compound & system & method & remark & O 1s BE shift (initial state only) vs. mean O BE of the defect-free film [eV] & initial-state O 1s core-level binding energy shift relative to the same atom in the defect-free structure [eV] \\
\hline
amorphous phase of In-Ga-Zn-O with 2:3:1 cation stoichiometry & O atom (bonded to 3 In and 1 Zn; to 3 In without the defect; 3.28 Å from the defect) at interstitial H (charge +1; as a hydroxyl; nearest metals Ga at 2.5 Å, In at 2.6 Å, Zn at 2.7 Å, In at 2.8 Å and Ga at 2.8 Å) & r2SCAN meta-GGA & not checked against measurements; a learned potential made the glass; without the cell's charged background, about 0.2 eV higher per unit of positive charge; with the core hole its sign may differ & 0.10 & 0.82 \\
a-Ga-Zn-O (cation ratio Ga:Zn = 1:5) & O atom (bonded to 1 Ga and 3 Zn; to 1 Ga and 2 Zn without the defect; 3.72 Å from the defect) at interstitial H (charge -1; as a hydroxyl; nearest metals Zn at 2.4 Å, Zn at 2.5 Å, Zn at 2.6 Å, Zn at 2.6 Å and Zn at 2.8 Å) & r2SCAN meta-GGA & not checked against measurements; a learned potential made the glass; it may ionize in a larger cell; metals trap two of the electrons, and in HSE06 such forms are almost never as stable as charge +1; includes a lasting rearrangement of the glass; without the cell's charged background, about 0.2 eV higher per unit of positive charge; with the core hole its sign may differ & 0.34 & 0.73 \\
amorphous Ga-Zn oxide (Ga:Zn = 1:1) & O atom (bonded to 1 Ga and 2 Zn; 2.95 Å from the defect) at an O vacancy holding two H (charge 0; as two H on metals; the missing O was bonded to 2 Ga and 1 Zn; nearest metals Ga at 1.7 Å, Ga at 2.9 Å, Ga at 3.1 Å, Zn at 3.6 Å and Ga at 3.7 Å) & r2SCAN meta-GGA & not checked against measurements; a learned potential made the glass; includes a lasting rearrangement of the glass; with the core hole its sign may differ & -0.50 & -0.08 \\
amorphous In-Ga-Zn oxide (In:Ga:Zn = 4:1:1) & O atom (bonded to 4 In; 3.04 Å from the defect) at an O vacancy (charge 0; the missing O was bonded to 4 In; nearest metals In at 1.8 Å, In at 2.1 Å, In at 2.2 Å, In at 2.8 Å and In at 3.5 Å) & r2SCAN meta-GGA & not checked against measurements; a learned potential made the glass; includes a lasting rearrangement of the glass; with the core hole its sign may differ & 0.18 & 0.18 \\
a-In-Ga-O (cation ratio In:Ga = 1:1) & O atom (bonded to 1 In and 2 Ga; 3.45 Å from the defect) at an O vacancy holding one H (charge -1; as H on metal; the missing O was bonded to 3 In and 1 Ga; nearest metals Ga at 1.7 Å, In at 2.0 Å, In at 2.4 Å, In at 2.7 Å and In at 2.9 Å) & r2SCAN meta-GGA & not checked against measurements; a learned potential made the glass; the structure isn't a minimum in HSE06; it may ionize in a larger cell; metals trap two of the electrons, and in HSE06 such forms are almost never as stable as charge +1; without the cell's charged background, about 0.2 eV higher per unit of positive charge; with the core hole its sign may differ & -0.56 & -0.15 \\
amorphous In-Ga oxide (In:Ga = 3:1) & O atom (bonded to 4 In; to 3 In without the defect; 3.70 Å from the defect) at interstitial H (charge -1; as H on metal; nearest metals In at 1.8 Å, In at 2.1 Å, In at 2.3 Å, In at 2.8 Å and In at 3.5 Å) & r2SCAN meta-GGA & not checked against measurements; a learned potential made the glass; usually not the lowest form at this charge; without the cell's charged background, about 0.2 eV higher per unit of positive charge; with the core hole its sign may differ & -0.15 & 0.13 \\
amorphous In-Zn oxide (In:Zn = 1:3) & O atom (bonded to 2 In and 2 Zn; 3.14 Å from the defect) at an O vacancy holding two H (charge +2; as one H on metal and a hydroxyl; the missing O was bonded to 3 In and 1 Zn; nearest metals Zn at 1.7 Å, In at 2.0 Å, In at 2.6 Å, In at 3.0 Å and In at 3.6 Å) & r2SCAN meta-GGA & not checked against measurements; a learned potential made the glass; without the cell's charged background, about 0.2 eV higher per unit of positive charge; with the core hole its sign may differ & -0.04 & 0.00 \\
amorphous InGaZnO4 & O atom (bonded to 1 In, 1 Ga and 1 Zn; 3.10 Å from the defect) at an O vacancy holding one H (charge -1; as H on metal; the missing O was bonded to 2 In and 2 Zn; nearest metals Zn at 1.8 Å, Zn at 2.0 Å, In at 2.1 Å, In at 2.6 Å and Zn at 3.8 Å) & r2SCAN meta-GGA & not checked against measurements; a learned potential made the glass; it may ionize in a larger cell; metals trap two of the electrons, and in HSE06 such forms are almost never as stable as charge +1; without the cell's charged background, about 0.2 eV higher per unit of positive charge; with the core hole its sign may differ & 0.18 & 0.20 \\
amorphous phase of In-Ga-Zn-O with 1:4:1 cation stoichiometry & O atom (bonded to 1 In and 3 Ga; to 1 In and 2 Ga without the defect; 3.20 Å from the defect) at an O vacancy holding two H (charge +2; as one H on metal and a hydroxyl; the missing O was bonded to 2 Ga and 1 Zn; nearest metals Ga at 1.8 Å, Ga at 1.9 Å, Zn at 2.6 Å, Ga at 2.9 Å and Ga at 3.7 Å) & r2SCAN meta-GGA & not checked against measurements; a learned potential made the glass; without the cell's charged background, about 0.2 eV higher per unit of positive charge; with the core hole its sign may differ & 0.75 & 0.90 \\
amorphous In-Ga oxide (In:Ga = 2:1) & O atom (bonded to 2 In and 1 Ga; 2.29 Å from the defect) at interstitial H (charge +1; as a hydroxyl; nearest metals In at 2.4 Å, In at 2.4 Å, In at 2.7 Å, Ga at 2.7 Å and Ga at 2.9 Å) & r2SCAN meta-GGA & not checked against measurements; a learned potential made the glass; without the cell's charged background, about 0.2 eV higher per unit of positive charge; with the core hole its sign may differ & -0.44 & -0.10 \\
amorphous phase of In-Ga-Zn-O with 1:1:4 cation stoichiometry & O atom (bonded to 2 In and 2 Zn; 3.05 Å from the defect) (the lower in shift of 2 such) at an O vacancy holding one H (charge -1; as H on metal; the missing O was bonded to 1 In, 1 Ga and 2 Zn; nearest metals Ga at 1.9 Å, Zn at 2.1 Å, In at 2.4 Å, Zn at 2.6 Å and In at 3.3 Å) & r2SCAN meta-GGA & not checked against measurements; a learned potential made the glass; it may ionize in a larger cell; metals trap two of the electrons, and in HSE06 such forms are almost never as stable as charge +1; without the cell's charged background, about 0.2 eV higher per unit of positive charge; with the core hole its sign may differ & 0.01 & 0.02 \\
amorphous phase of In-Ga-Zn-O with 3:2:1 cation stoichiometry & O atom (bonded to 3 In and 1 Ga; 3.71 Å from the defect) at interstitial H (charge -1; as a hydroxyl; nearest metals Zn at 2.4 Å, Zn at 2.6 Å, Ga at 2.7 Å, In at 2.7 Å and In at 3.0 Å) & r2SCAN meta-GGA & not checked against measurements; a learned potential made the glass; metals trap two of the electrons, and in HSE06 such forms are almost never as stable as charge +1; includes a lasting rearrangement of the glass; without the cell's charged background, about 0.2 eV higher per unit of positive charge; with the core hole its sign may differ & -0.11 & -0.26 \\
amorphous In-Ga-Zn oxide (In:Ga:Zn = 5:1:6) & O atom (bonded to 1 In and 3 Zn; 3.27 Å from the defect) at an O vacancy (charge +2; the missing O was bonded to 1 In and 3 Zn; nearest metals Zn at 2.2 Å, In at 2.3 Å, Zn at 2.3 Å, Zn at 2.9 Å and Zn at 3.7 Å) & r2SCAN meta-GGA & not checked against measurements; a learned potential made the glass; includes a lasting rearrangement of the glass; without the cell's charged background, about 0.2 eV higher per unit of positive charge; with the core hole its sign may differ & 0.11 & 0.19 \\
amorphous phase of In-Ga-Zn-O with 10:1:1 cation stoichiometry & O atom (bonded to 3 In and 1 Zn; 2.93 Å from the defect) at an O vacancy (charge 0; the missing O was bonded to 4 In; nearest metals In at 1.4 Å, In at 2.1 Å, In at 2.2 Å, In at 2.5 Å and In at 3.8 Å) & r2SCAN meta-GGA & not checked against measurements; a learned potential made the glass; it may ionize in a larger cell; with the core hole its sign may differ & 0.70 & 0.26 \\
amorphous Ga$_2$O$_3$ & O atom (bonded to 3 Ga; 2.86 Å from the defect) (the lower in shift of 2 such) at interstitial H (charge +1; as a hydroxyl; nearest metals Ga at 2.3 Å, Ga at 2.4 Å, Ga at 2.4 Å, Ga at 2.5 Å and Ga at 2.9 Å) & r2SCAN meta-GGA & not checked against measurements; a learned potential made the glass; without the cell's charged background, about 0.2 eV higher per unit of positive charge; with the core hole its sign may differ & -0.05 & 0.09 \\
a-Ga-Zn-O (cation ratio Ga:Zn = 1:2) & O atom (bonded to 4 Zn; 3.20 Å from the defect) at interstitial H (charge +1; as a hydroxyl; nearest metals Zn at 2.4 Å, Ga at 2.4 Å, Zn at 2.5 Å, Zn at 2.7 Å and Ga at 2.9 Å) & r2SCAN meta-GGA & not checked against measurements; a learned potential made the glass; without the cell's charged background, about 0.2 eV higher per unit of positive charge; with the core hole its sign may differ & 0.14 & -0.10 \\
amorphous phase of In-Ga-Zn-O with 2:1:2 cation stoichiometry & O atom (bonded to 1 In, 1 Ga and 1 Zn; to 2 In and 1 Ga without the defect; 2.50 Å from the defect) at interstitial H (charge -1; as a hydroxyl; nearest metals Zn at 2.3 Å, Zn at 2.4 Å, In at 2.4 Å, Zn at 2.5 Å and Ga at 3.3 Å) & r2SCAN meta-GGA & not checked against measurements; a learned potential made the glass; it may ionize in a larger cell; metals trap two of the electrons, and in HSE06 such forms are almost never as stable as charge +1; without the cell's charged background, about 0.2 eV higher per unit of positive charge; with the core hole its sign may differ & -0.20 & -0.18 \\
amorphous phase of In-Ga-Zn-O with 1:1:2 cation stoichiometry & O atom (bonded to 1 Ga and 2 Zn; 3.01 Å from the defect) at an O vacancy (charge +2; the missing O was bonded to 2 In and 2 Zn; nearest metals Zn at 1.8 Å, In at 2.3 Å, In at 2.3 Å, Zn at 2.8 Å and Ga at 3.3 Å) & r2SCAN meta-GGA & not checked against measurements; a learned potential made the glass; without the cell's charged background, about 0.2 eV higher per unit of positive charge; with the core hole its sign may differ & 0.03 & 0.05 \\
amorphous phase of In-Ga-Zn-O with 2:1:3 cation stoichiometry & O atom (bonded to 1 In, 1 Ga and 2 Zn; 2.65 Å from the defect) at an O vacancy holding one H (charge -1; as H on metal; the missing O was bonded to 1 In and 3 Zn; nearest metals In at 1.6 Å, Zn at 2.0 Å, Zn at 2.0 Å, Zn at 2.2 Å and Zn at 3.1 Å) & r2SCAN meta-GGA & not checked against measurements; a learned potential made the glass; it may ionize in a larger cell; metals trap two of the electrons, and in HSE06 such forms are almost never as stable as charge +1; without the cell's charged background, about 0.2 eV higher per unit of positive charge; with the core hole its sign may differ & -0.07 & -0.18 \\
a-In-Zn-O (cation ratio In:Zn = 1:1) & O atom (bonded to 3 In; 2.49 Å from the defect) at an O vacancy (charge +2; the missing O was bonded to 4 In; nearest metals In at 2.3 Å, In at 2.5 Å, In at 2.7 Å, In at 2.8 Å and Zn at 3.1 Å) & r2SCAN meta-GGA & not checked against measurements; a learned potential made the glass; includes a lasting rearrangement of the glass; without the cell's charged background, about 0.2 eV higher per unit of positive charge; with the core hole its sign may differ & 0.04 & -0.16 \\
amorphous phase of In-Ga-Zn-O with 3:1:2 cation stoichiometry & O atom (bonded to 2 In and 2 Zn; 3.47 Å from the defect) at an O vacancy with one H 2.1 Å away (charge -1; as H on metal; the missing O was bonded to 3 In; the metals nearest to the vacant site are In at 1.8 Å, In at 2.1 Å, In at 2.5 Å, In at 3.7 Å and In at 3.7 Å) & r2SCAN meta-GGA & not checked against measurements; a learned potential made the glass; the structure isn't a minimum in HSE06; it may ionize in a larger cell; metals trap two of the electrons, and in HSE06 such forms are almost never as stable as charge +1; without the cell's charged background, about 0.2 eV higher per unit of positive charge; with the core hole its sign may differ & 0.06 & -0.01 \\
amorphous In-Ga-Zn oxide (In:Ga:Zn = 1:2:1) & O atom (bonded to 1 In, 1 Ga and 1 Zn; 3.30 Å from the defect) at interstitial H (charge -1; as a hydroxyl; nearest metals Ga at 2.3 Å, Ga at 2.4 Å, In at 2.5 Å, Ga at 2.6 Å and In at 2.9 Å) & r2SCAN meta-GGA & not checked against measurements; a learned potential made the glass; metals trap two of the electrons, and in HSE06 such forms are almost never as stable as charge +1; includes a lasting rearrangement of the glass; without the cell's charged background, about 0.2 eV higher per unit of positive charge; with the core hole its sign may differ & 0.35 & 0.10 \\
amorphous In-Ga-Zn oxide (In:Ga:Zn = 5:1:3) & O atom (bonded to 3 In and 1 Zn; 2.96 Å from the defect) (the higher in shift of 2 such) at an O vacancy with one H 3.8 Å away (charge -1; as H on metal; the missing O was bonded to 1 Ga and 2 Zn; the metals nearest to the vacant site are In at 1.6 Å, In at 1.8 Å, Zn at 1.9 Å, Zn at 3.5 Å and In at 3.6 Å) & r2SCAN meta-GGA & not checked against measurements; a learned potential made the glass; it may ionize in a larger cell; metals trap two of the electrons, and in HSE06 such forms are almost never as stable as charge +1; without the cell's charged background, about 0.2 eV higher per unit of positive charge; with the core hole its sign may differ & 0.17 & 0.11 \\
amorphous phase of In-Ga-Zn-O with 1:3:6 cation stoichiometry & O atom (bonded to 2 Ga and 1 Zn; 3.29 Å from the defect) at interstitial H (charge -1; as H on metal; nearest metals Ga at 1.6 Å, Ga at 2.0 Å, Ga at 2.9 Å, In at 3.0 Å and Zn at 3.3 Å) & r2SCAN meta-GGA & not checked against measurements; a learned potential made the glass; usually not the lowest form at this charge; without the cell's charged background, about 0.2 eV higher per unit of positive charge; with the core hole its sign may differ & 0.02 & 0.08 \\